DFT results

gaseous Rh4F20, from the crystal with space group P21/c, 2 formula units per primitive cell; r2SCAN on an unrelaxed geometry taken from a crystal; energy of the broken-symmetry S = 2 state relative to the S = 4 state 1.0 kJ/mol; energy of the broken-symmetry S = 0 state relative to the S = 4 state 2.0 kJ/mol; energy of the broken-symmetry S = 1 state relative to the S = 4 state 26.0 kJ/mol; energy of the S = 0 state relative to the S = 4 state 287 kJ/mol; energy of the S = 6 state relative to the S = 4 state 315 kJ/mol